Calculated properties

[r2SCAN] Sr12RhPd6 (#148): EFG Vzz (Rh) = -2.93 ×10²¹ V/m², electric field gradient asymmetry η at the rhodium nucleus = 0.00, EFG Vzz (Pd) = 3.41 ×10²¹ V/m², electric field gradient asymmetry η at the palladium nucleus = 0.93, abs(CQ) for Pd = 54.5 MHz, highest NQR transition frequency for Pd = 14.6 MHz
[r2SCAN] LiMgAlF6 (P321): EFG Vzz (Li) = -0.04 ×10²¹ V/m², electric field gradient asymmetry η at the lithium nucleus = 0.27, abs(CQ) for Li = 0.039 MHz, highest NQR transition frequency for Li = 0.020 MHz, EFG Vzz (Mg) = -0.21 ×10²¹ V/m², electric field gradient asymmetry η at the magnesium nucleus = 0.95
[r2SCAN+U] FrNp2O6 (#2): EFG Vzz (Fr) = -0.74 ×10²¹ V/m², electric field gradient asymmetry η at the francium nucleus = 0.27
[r2SCAN] ScCuAg2 (#119): EFG Vzz (Sc) = 1.93 ×10²¹ V/m², electric field gradient asymmetry η at the scandium nucleus = 0.00, abs(CQ) for Sc = 10.2 MHz, highest NQR transition frequency for Sc = 2.20 MHz, EFG Vzz (Cu) = -1.57 ×10²¹ V/m², electric field gradient asymmetry η at the copper nucleus = 0.00
[r2SCAN] GdNiCuSi2 (#119): EFG Vzz (Gd) = 0.88 ×10²¹ V/m², electric field gradient asymmetry η at the gadolinium nucleus = 0.00, abs(CQ) for Gd = 27.1 MHz, highest NQR transition frequency for Gd = 13.5 MHz, EFG Vzz (Ni) = -0.29 ×10²¹ V/m², electric field gradient asymmetry η at the nickel nucleus = 0.00
[r2SCAN] Sc6GeSe5 (#12): EFG Vzz (Ge) = 0.25 ×10²¹ V/m², electric field gradient asymmetry η at the germanium nucleus = 0.86, abs(CQ) for Ge = 1.16 MHz, highest NQR transition frequency for Ge = 0.182 MHz
[r2SCAN+rVV10] BiSn3Se6 (P21/m): EFG Vzz (Bi) = 10.0 ×10²¹ V/m², electric field gradient asymmetry η at the bismuth nucleus = 0.16, abs(CQ) for Bi = 102 MHz, highest NQR transition frequency for Bi = 17.0 MHz
[r2SCAN] EuLuCuS3 (Cmcm): EFG Vzz (Eu) = 4.96 ×10²¹ V/m², electric field gradient asymmetry η at the europium nucleus = 0.97, abs(CQ) for Eu = 108 MHz, highest NQR transition frequency for Eu = 28.8 MHz, EFG Vzz (Lu) = -2.79 ×10²¹ V/m², electric field gradient asymmetry η at the lutetium nucleus = 0.82
[r2SCAN+rVV10] CsCuHfTe3 (#11): EFG Vzz (Cs) = -6.50 ×10²¹ V/m², electric field gradient asymmetry η at the cesium nucleus = 0.42, abs(CQ) for Cs = 0.539 MHz, highest NQR transition frequency for Cs = 0.113 MHz, EFG Vzz (Cu) = 2.08 ×10²¹ V/m², electric field gradient asymmetry η at the copper nucleus = 0.00
[r2SCAN+rVV10] C8H12N2O6 (P21/c): EFG Vzz (N) = -9.31 ×10²¹ V/m², electric field gradient asymmetry η at the nitrogen nucleus = 0.35, abs(CQ) for N = 4.60 MHz, highest NQR transition frequency for N = 3.86 MHz
[r2SCAN] BaZrZn4 (P6/mmm): EFG Vzz (Ba) = -19.9 ×10²¹ V/m², electric field gradient asymmetry η at the barium nucleus = 0.00, abs(CQ) for Ba = 114 MHz, highest NQR transition frequency for Ba = 56.8 MHz, EFG Vzz (Zr) = 0.95 ×10²¹ V/m², electric field gradient asymmetry η at the zirconium nucleus = 0.00
[r2SCAN] Sr2CaNbO6 (#12): EFG Vzz (Sr) = -4.56 ×10²¹ V/m², electric field gradient asymmetry η at the strontium nucleus = 0.48, abs(CQ) for Sr = 33.6 MHz, highest NQR transition frequency for Sr = 5.50 MHz, EFG Vzz (Ca) = -1.38 ×10²¹ V/m², electric field gradient asymmetry η at the calcium nucleus = 0.44
[r2SCAN+rVV10] KNa2AsBr6 (#146): EFG Vzz (K) = 0.45 ×10²¹ V/m², electric field gradient asymmetry η at the potassium nucleus = 0.00, abs(CQ) for K = 0.654 MHz, highest NQR transition frequency for K = 0.327 MHz, EFG Vzz (As) = -0.36 ×10²¹ V/m², electric field gradient asymmetry η at the arsenic nucleus = 0.00
[r2SCAN+rVV10] tin(II) oxide (#87): EFG Vzz (Sn) = -19.4 ×10²¹ V/m², electric field gradient asymmetry η at the tin nucleus = 0.29, EFG Vzz (O) = -7.91 ×10²¹ V/m², electric field gradient asymmetry η at the oxygen nucleus = 0.19, abs(CQ) for O = 4.90 MHz, highest NQR transition frequency for O = 1.46 MHz
[r2SCAN] SrCdTi2O6 (#15): EFG Vzz (Ti) = -1.63 ×10²¹ V/m², electric field gradient asymmetry η at the titanium nucleus = 0.31, abs(CQ) for Ti = 9.75 MHz, highest NQR transition frequency for Ti = 2.07 MHz
[r2SCAN] Ag8Au2Ga (#12): EFG Vzz (Ga) = -0.70 ×10²¹ V/m², electric field gradient asymmetry η at the gallium nucleus = 0.89, abs(CQ) for Ga = 2.91 MHz, highest NQR transition frequency for Ga = 1.64 MHz